DFT results

crystal  space group  system  theory  remark  net spin magnetic moment per cell [Bohr magnetons]  highest spin moment of any atom [Bohr magnetons]
B-V2O5  C2/c  Rh substituting for V, 1 in 8  SCAN+rVV10  -  2  0.821
magnesium indium selenide  P-42m, no. 111  As on the Se site, 1 of 16 replaced  OFR2  -  1  0.352
velikite (Cu2HgSnS4)  -  As on the Hg site, 1 of 4 replaced  PBEsol  doubtful  0.242  0.032
H6AlO4Br  C2/c, no. 15  Te on the Br site, 1 of 4 replaced  BEEF-vdW  -  1  0.447
BiN9  P-1, no. 2  C on the N site (site 1 of 9), 1 of 36 replaced  rVV10  -  1  0.220
AsOF  Pna2_1, no. 33  neutral F vacancy, 24 atoms per supercell  rVV10  doubtful: it relaxed to a cell whose proportions differ from the given one's by over 8%  1  0.203
Cs2RbFeF6  Fm-3m, no. 225  Mn on the Fe site, 1 of 4 replaced  PBEsol  doubtful: the moment doesn't fit the electron count, so bands are partly filled on this k-mesh  18.87  4.037
Sr2GeS4  P2_1/m, no. 11  Lu on the Sr site (site 2 of 2), 1 of 8 replaced  AK13  -  0.990  0.238